Calculated properties

CdBiTe2Br (space group C2/m) was studied in DFT-HSE06, where its calculated min. direct gap equals 1.48 eV.
sodium dihydrogen phosphide (NaPH2) (space group Fddd) was studied in DFT-HSE06, where its calculated min. direct gap equals 3.46 eV.
Within DFT-HSE06, AgTmTe2 (space group P2/m) (remark: 4f levels left out) is found to have a calculated min. direct gap of 1.71 eV.
Within DFT-HSE06, magnesium polonide (MgPo) (space group F-43m) is found to have a calculated min. direct gap of 1.88 eV.
BiK2O2Cl (space group P2/c) was studied in HSE06+D3, where its calculated min. direct gap equals 3.09 eV, its ρ equals 4.29 g/cm³ and its decomposition energy (negative if stable) equals 74 meV atom⁻¹.
K2Ca2CuO8C2 (space group Fmmm) was studied in DFT-r2SCAN, where its calculated min. direct gap equals 1.33 eV.
Within r2SCAN+U, Fe3CoKO7 (space group P3) is found to have a calculated min. direct gap of 0.73 eV.
Lu4Pr2O9 (space group Cm) was studied in DFT-PBEsol (remark: 4f levels left out), where its calculated min. direct gap equals 3.43 eV.
CaAlTaO5 (space group C2/c) was studied in DFT-HSE06, where its calculated min. direct gap equals 5.65 eV.
Within DFT-r2SCAN, Sr2CaF6 (space group Immm) is found to have a calculated min. direct gap of 7.73 eV.
NpNa4O5 (space group I4/m) was studied in DFT-r2SCAN, where its calculated min. direct gap equals 2.09 eV.
Within DFT-HSE06, lutetium(III) telluride (Lu2Te3) (space group Fddd) is found to have a calculated min. direct gap of 1.11 eV.